Simulation summary

Crystal & Space group & Functional & Density [g cm⁻³] & Energy relative to competing phases [meV atom⁻¹] & Cohesion energy [eV/atom] & DOS at the Fermi level [per eV per atom] \\
\hline
hexagonal ZrPtSn & P$\bar{6}$2m & DFT (r2SCAN) & 11.25 & 265 & 5.77 & 0.24 \\